DFT results

Formula & System & Functional & Remark & Result \\
\hline
F_i in low-density a-InGaZnO4 (ρ = 5.53 g/cm³) & site where it relaxes to a fluoride ion in the -1 charge state, d(F–Zn) = 2.13 Å, d(F–In) = 2.16, 2.38 Å, EF = EC, μ_F = ½E(F2) & HISS & a learned potential made the glass; not checked against measurements; one site in one model & formation energy in charge state -1 -3.77 eV \\
α-cristobalite SiO2(101) terminated by 4.9 non-geminal single silanol groups per nm² & reaction O-H* + SiH4 → O-SiH3* + H2 (first ligand exchange), 1.63 nm² slab cell & transition-state theory on HSE06-D3(BJ)//r2SCAN+rVV10 & r2SCAN+rVV10 missed its lab check on barriers & log10 of the rate constant in s⁻¹ from the adsorbed state at 300 °C -2.5; log10 of the rate constant in s⁻¹ from the adsorbed state at 400 °C -0.5 \\